Simulation summary

* formation of CH3C(O)CC(CH3)O* and H* from acac* on the Ir(111) slab, acac: acetylacetonate: non-spin-polarized r2SCAN+rVV10//rev-vdW-DF2 in VASP (remark: the same calculation in rev-vdW-DF2 missed its lab check; these minima needn't be the lowest) E_a (forward, from the last local minimum before the TS) 0.131 eV, reverse activation energy relative to the adjacent product-side local minimum 0.455 eV
* 4H-SiC in P63mc, C on Si's site next to interstitial C, 4H polytype, charge +2, Cs symmetry, atom: the other of the defect's two C, with 3 C as neighbours: r2SCAN highest single-atom vibrational wavenumber with all other atoms frozen 1120 cm^-1, Einstein wavenumber along the intermediate principal axis (all other atoms fixed) 920 cm^-1, lowest vibrational wavenumber from the single-atom partial Hessian (all other atoms frozen) 688 cm^-1
* interstitial oxygen in amorphous Ga2O3, at a site where it rests at charge 0 as a peroxide ion, with O bonded to Ga at 1.86 Å, Ga at 2.16 Å, and O bonded to Ga at 1.90 Å, Ga at 2.16 Å: HSE06 (remark: a learned potential made the glass; not checked against measurements, and a related check on crystals missed; one site in one model) (0/2-) charge transition level above the VBM 2.42 eV
* SiI2* → SiI* + I* on the Si-terminated CoSi2(111) surface: r2SCAN+rVV10//rev-vdW-DF2 (remark: not checked against measurements) reaction energy for separately adsorbed reactants and products -0.65 eV
* amorphous In-Ga-Zn oxide (In:Ga:Zn = 1:1:4), O atom (bonded to 4 Zn; 3.51 Å from the defect) at interstitial H (charge -1; as H on metal; nearest metals Zn at 1.7 Å, Zn at 1.7 Å, In at 2.8 Å, Ga at 3.0 Å and Zn at 3.4 Å): LAK on r2SCAN geometries (remark: such values missed their lab check; a learned potential made the glass; usually not the lowest form at this charge; the sign means little, as η is near 1) ¹⁷O quadrupole coupling constant (C_Q) 1.11 MHz
* CHCC adsorbed on Ru(10-15): rev-vdW-DF2 (remark: this method missed its lab check) formation energy (reference species: CH4(g), H2(g)) 2.91 eV
* low-density a-InGaZnO4 model with ρ = 5.24 g·cm⁻³, O atom (bonded to 2 In and 2 Zn; 3.54 Å from the defect) at interstitial H (charge -1; as a hydroxyl; nearest metals Zn at 2.4 Å, In at 2.7 Å, Zn at 2.8 Å, In at 2.9 Å and In at 2.9 Å): r2SCAN (remark: not checked against measurements; a learned potential made the glass; it may ionize in a larger cell; metals trap two of the electrons, and in HSE06 such forms are almost never as stable as charge +1; without the cell's charged background, about 0.2 eV higher per unit of positive charge; with the core hole its sign may differ) initial-state oxygen 1s core-electron binding energy minus its mean value in the film without defects -0.18 eV, change in the atom's initial-state O 1s binding energy on introducing the defect 0.03 eV
* monoclinic HfO2 in No. 14, Sn at the Hf position (Sn_Hf), charge -1, spin 1/2, about C1 symmetry, nucleus: O with 3 Hf at 2.09 to 2.21 Å and 1 Sn at 2.36 Å, 2.36 Å from the atom with the most spin: HSE06 (remark: this charge is never the stable one) p-orbital spin population in the atom's PAW sphere 0.029 electrons
* pristine Mo(110), ordered monolayer of the phosphonic acid C12H27O3P (R-PO(OH)2 → RPO3* + H2, R = dodecyl), 4.09 molecules per nm², 2 per cell: optB88-vdW on rev-vdW-DF2 geometries (remark: not checked against measurements; noisy by about 0.05 eV) surface work function prior to functionalisation 4.85 eV
* pristine W(110), ordered monolayer of the thiol C2H6S (R-SH → RS* + ½ H2, R = ethyl): r2SCAN+rVV10 on rev-vdW-DF2 geometries (remark: not checked against measurements; a small difference, which magnifies errors) differential reaction energy per molecule from 3.54 to 4.04 molecules/nm² (negative = favorable) -2.5 eV, differential reaction energy per molecule from 4.04 to 4.72 molecules/nm² (negative = favorable) -2.6 eV
* gallium-doped ZrO2 in the polar Pca2_1 phase, Ga on 6.25% of cation sites with compensating V_O on 1.56% of O sites, stress-free, one quasi-random Zr30Ga2O63 cell, uniform polarization reversal with the polar and spacer layers swapping roles: r2SCAN+rVV10 average anion displacement relative to the cations 0.471 Å, effective charge of an anion over its travel -1.97 e
* clean NiSi(010) (Pnma setting, b the shortest axis), surface Ni atom (bonded to H and 5 Si, and to Al of the adsorbate; 0.2 Å above the adsorbate-free surface's top heavy atom) beside intact adsorbed AlH3(NMe3), coverage 0.89 per nm²: RPBE ΔSCF on r2SCAN+rVV10 geometries (remark: its lab check passed, but had no case like this; the thin slab distorts; the surface is metastable, as it has a lower form; at best metastable, as a reacted form is lower) Ni 2p3/2 core-level shift with respect to the substrate line -0.51 eV
* isolated Re atom on a suspended pristine 1H-NbS2 monolayer: RPBE on rev-vdW-DF2 geometries (remark: not checked against measurements) E_b for penetration through the sheet, from the landing site 2.76 eV
* monoclinic (P21/c) ZrO2 with Al on 6.25% of the cation sites and compensating vacancies on 1.56% of the O sites, clamped to the polar phase's (001) plane at -2% biaxial strain, in its own lowest orientation, one quasi-random Zr30Al2O63 cell: LDA (remark: not checked against measurements) mean static dielectric constant at fixed strain 19.2, out-of-plane static dielectric constant (constant strain, long axis parallel to the film normal, twofold axis perpendicular to it) 16.5, average ion-clamped dielectric constant ε_∞ 5.21, lowest principal static dielectric constant at constant strain 15.8, intermediate principal value of the clamped static dielectric tensor 19.9, largest principal static ε_r at constant strain 21.9
* Ta(NH3)Cl2 adsorbate on an ε-TaN(10-11) slab with N termination: r2SCAN+rVV10//rev-vdW-DF2 (remark: the same calculation in rev-vdW-DF2 missed its lab check) formation energy taking Ta(s), HCl(g), NH3(g) and H2(g) as the reference states -5.21 eV
* an As dangling bond (backed by two Ga and one Al) near the interface of Al2O3 on As-terminated GaAs(001), 1.0 Å into the GaAs from interface 2, the lower As-terminated (001) face of GaAs against Al2O3, total charge +1, reaction: among the atoms of As-H + H in a bond of the channel, a step that breaks As-Al and As-H and forms As-H and Ga-As: r2SCAN + harmonic transition-state theory (remark: one path at one site in one model; a more direct path may be much lower; only H's modes are counted; no tunnelling; not checked against measurements) k_H/k_D for the forward reaction at 125 °C 2.3, k_H/k_D for the forward reaction at 400 °C 1.8, deuterium kinetic isotope effect (k_H/k_D) for the backward reaction at 125 °C 2.7, deuterium kinetic isotope effect (k_H/k_D) for the backward reaction at 400 °C 1.9
* the gas-phase ion-pair formation e⁻ + AlH2Br → AlH2⁺ + Br⁻ + e⁻: B2GP-PLYP-D3(BJ)//ωB97X-D3(BJ) (remark: not checked against measurements) thermodynamic threshold (T = 0 K) 8.22 eV
* gaseous di-sec-butylamine (HNsBu2), C atom (bonded to 3 H and C; the 2nd highest in binding energy of 3 such), isolated molecule: HSE06 ΔSCF on r2SCAN+rVV10 geometries E_B(C 1s) (E_vac = 0, calibrated to one experimental line) 290.12 eV, XPS chemical shift of C 1s vs. C bonded to 4 H in CH4(g) -0.72 eV
* dissociation of SiH(NH2)3 into Si(NH2)3 and H in the gas phase: PBE0-D3(BJ)//ωB97X-D3(BJ) (remark: not checked against measurements) bond dissociation energy (BDE) at 0 K 3.83 eV
* gaseous In(C5Me5), name: (pentamethylcyclopentadienyl)indium: PBE0-D3(BJ)//ωB97X-D3(BJ) (remark: not checked against measurements) first vertical ionization energy 7.27 eV, adiabatic IP 6.71 eV
* free-standing (010) slab of polar orthorhombic (Pca21) Hf0.5Zr0.5O2 with 8 cation layers, polar axis c, Hf and Zr in alternate planes, in-plane lattice relaxed, with areas as cut, bare: r2SCAN+rVV10 (remark: the same calculation in HSE06 missed its lab check; the k-mesh can miss a band edge) ionization energy from the bulk VBM averaged over both surfaces 7.74 eV
* alpha-quartz SiO2, complex of C at the Si position and the O vacancy (C_Si–V_O), charge -1, spin 1/2, about C1 symmetry, nucleus: Si with 5 O at 1.64 to 1.88 Å, 2.79 Å from the atom with the most spin: HSE06 (remark: the isotropic part lacks core polarization) smallest-magnitude principal value of the ²⁹Si hyperfine tensor -72.7 MHz, ²⁹Si A-tensor principal component of second-largest magnitude -72.9 MHz, ²⁹Si HF tensor principal value A_ii (largest in magnitude) -84.6 MHz
* pair of neutral Mo and Rh atoms in vacuum, lowest electronic state found, relative to the separate atoms: scalar-relativistic CCSD(T) (remark: not checked against measurements) E_int at R = 1.1 Å 110.8 eV, E_int at R = 1.2 Å 65.75 eV, E_int at R = 1.3 Å 38.09 eV, E_int at R = 1.4 Å 21.07 eV, E_int at R = 1.5 Å 10.73 eV, E_int at R = 1.6 Å 4.558 eV
* a free-standing (-111) film of 6 cation layers cut from monoclinic (P21/c) ZrO2, bare: one-shot HSE06 on r2SCAN+rVV10 orbitals and geometries (remark: this method missed its lab check; the k-mesh can miss a band edge) ionization energy from the bulk VBM averaged over both surfaces 7.89 eV